DFT results

Within r²SCAN on HSE06 geometries, vanadium substituting for aluminum in AlN (charge +1, spin 1/2, about Cs symmetry, nucleus: Al with 4 N at 1.87 to 1.93 Å, 3.07 Å from the atom with the most spin, mean of 2 alike) (remark: sensitive to the k-mesh; the isotropic part lacks core polarization) is found to have an a_iso(²⁷Al) of 16.9 MHz and an axial part b of the aluminum-27 hyperfine interaction (A∥ = A_iso + 2b) of 1.28 MHz. Within PBEsol on HSE06 geometries, a defect pair of magnesium substituting for aluminum and hafnium substituting for aluminum in α-Al2O3 (R-3c, No. 167) (charge +1, spin 1/2, about C1 symmetry, nucleus: Al with 6 O at 1.81 to 2.00 Å, 1.84 Å from the atom with the most spin) (remark: the isotropic part lacks core polarization) is found to have an a_iso(²⁷Al) of -17.9 MHz and an axial part b of the aluminum-27 hyperfine interaction (A∥ = A_iso + 2b) of 0.49 MHz.